| formula | system | method | remark | reaction threshold energy from thermochemistry at 0 K [eV] |
|---|---|---|---|---|
| gas-phase dissociative electron attachment e⁻ + TiCl(OMe)3 → Ti(OMe)3 + Cl⁻ | - | PBE0-D3(BJ)//ωB97X-D3(BJ) | not checked against measurements | 0.73 |
| SiH₃O⁻ + In DEA channel of gaseous In(OSiH₃) | - | PBE0-D3(BJ)//ωB97X-D3(BJ) | not checked against measurements | 1.20 |
| Cl⁻ formation from gaseous SiClBr₃ by electron-induced ion-pair dissociation, leaving SiBr₃⁺ | - | B2GP-PLYP-D3(BJ)//ωB97X-D3(BJ) | not checked against measurements | 8.48 |
| gas-phase ion-pair formation e⁻ + Ru(C4H6)(CO)3 → Ru(CO)3⁻ + 1,3-C4H6⁺ + e⁻ | ligand: butadiene | r²SCAN-D4//ωB97X-D3(BJ) | not checked against measurements | 9.37 |
| gas-phase dissociative ionization e⁻ + InEtCl → InEt⁺ + Cl + 2 e⁻ | - | CCSD(T)//ωB97X-D3(BJ) | not checked against measurements | 9.81 |
| Cl⁻ formation from gaseous ZnCl(NSi₂H₆) by electron-induced ion-pair dissociation, leaving Zn(NSi₂H₆)⁺ | - | ωB97M-V//ωB97X-D3(BJ) | not checked against measurements | 9.10 |
| gas-phase dissociative electron attachment e⁻ + IrCp(C4H6) → Ir(C4H6) + Cp⁻ | ligand: butadiene | PBE0-D3(BJ)//ωB97X-D3(BJ) | not checked against measurements | 3.72 |
| reaction GeH₂(NH₂)₂(g) + e⁻ → GeH(NH₂)₂(g) + H⁻(g) | - | CCSD(T)//ωB97X-D3(BJ) | not checked against measurements | 2.78 |
| ion-pair process e⁻ + MnBr(CO)₂ → [MnBr(CO)]⁻ + [CO]⁺ + e⁻ (gas phase) | - | CCSD(T)//ωB97X-D3(BJ) | not checked against measurements | 13.34 |
| Br⁻ formation from gaseous VOBr by electron-induced ion-pair dissociation, leaving VO⁺ | - | r²SCAN-D4//ωB97X-D3(BJ) | not checked against measurements | 7.96 |
| gas-phase ion-pair formation e⁻ + GeMe3 → GeMe2⁺ + CH3⁻ + e⁻ | - | PBE0-D3(BJ)//ωB97X-D3(BJ) | not checked against measurements | 9.93 |
| gas-phase dissociative electron attachment e⁻ + Me2O → CH2OMe⁻ (rearranged) + H | parent molecule: dimethyl ether | PBE0-D3(BJ)//ωB97X-D3(BJ) | not checked against measurements | 2.20 |
| gas-phase dissociative ionization e⁻ + BMe2(OCH2CF3) → BMe2⁺ + OCH2CF3 + 2 e⁻ | - | ωB97M-V//ωB97X-D3(BJ) | not checked against measurements | 11.81 |
| gas-phase electron-impact dissociative ionization e + La(NH₂)₂ → La(NH₂)⁺ + NH₂ + 2e | - | CCSD(T)//ωB97X-D3(BJ) | not checked against measurements | 9.19 |
| ion-pair process e⁻ + LaCl₃(AsH₃) → [LaCl₃]⁻ + [AsH₃]⁺ + e⁻ (gas phase) | - | B2GP-PLYP-D3(BJ)//ωB97X-D3(BJ) | not checked against measurements | 8.93 |
| gas-phase dissociative ionization e⁻ + ZrF2(NMe2) → ZrF(NMe2)⁺ + F + 2 e⁻ | - | PBE0-D3(BJ)//ωB97X-D3(BJ) | not checked against measurements | 12.94 |